hydroxylated monoclinic HfO2(-111), with 2.3 terminal OH and 2.3 bridging OH per nm², C atom (in C3H5O2; bonded to 2 O and C) of reacted EtCOOH (split into C3H5O2 (on Hf) and H (on O)), coverage 0.76 per nm²; r²SCAN+rVV10 (remark: other products may be lower); minimum C–O bond length: 1.26 Å; distance from C to its farthest bonded O neighbor: 1.28 Å; d(C–C): 1.51 Å; height h above the top non-H atom of the adsorbate-free slab: 0.7 Å
amorphous SiO2 with 2.1 OSiMe3 and 2.1 OH per nm², C atom (in C2H4O2; bonded to 2 O and C, and to C of the surface) of reacted acetic acid (turned into C3H7O2 (with CH3 from the slab, on Si)), coverage 0.69 per nm²; r²SCAN+rVV10 (remark: one small patch, and a learned potential made the glass; the surface is metastable, as it has a lower form; other products may be lower); minimum C–O bond length: 1.41 Å; distance from C to its farthest bonded O neighbor: 1.43 Å; d(C–C): 1.52 Å; distance from C to the surface C atom it is bonded to: 1.52 Å; height h above the top non-H atom of the adsorbate-free slab: 0.0 Å
Ru(0001), with a quarter layer of O in hcp hollows (2×2), C atom (bonded to 2 O and C) of intact adsorbed CF3COOH, coverage 0.99 per nm²; r²SCAN+rVV10; minimum C–O bond length: 1.23 Å; distance from C to its farthest bonded O neighbor: 1.29 Å; d(C–C): 1.54 Å; height h above the top non-H atom of the adsorbate-free slab: 2.0 Å
hydroxylated m-ZrO₂(1̄11) at a bridging OH coverage of 4.5 nm⁻², C atom (in C2F3O2; bonded to 2 O and C) of the adsorbed product of the step OH* + CF3COOH → O2CCF3* + H2O, coverage 0.75 per nm²; r²SCAN+rVV10 (remark: the product may have lower forms); minimum C–O bond length: 1.24 Å; distance from C to its farthest bonded O neighbor: 1.26 Å; d(C–C): 1.55 Å; height h above the top non-H atom of the adsorbate-free slab: 1.1 Å